DFT results

Crystal	Space group	System	Theory	Remark	Electron affinity (EA) [eV]
Al₂AsGa₂P₃	P3m1, trigonal	(112̄0) surface, t_film = 5.8 Å	DFT (PBEsol)	-	4.61
strontium tin selenide Sr₅SnSe₆	C2/m, monoclinic	(010) surface, t_film = 6.5 Å	DFT (PBEsol)	-	2.42
Cd2OSe	Pnma	(100) surface, 12.0 Å film	PBEsol+D3	-	4.93
InGaSTe	-	neutral Te vacancy in a sheet, 36-atom cell	SOGGA	doubtful	5.02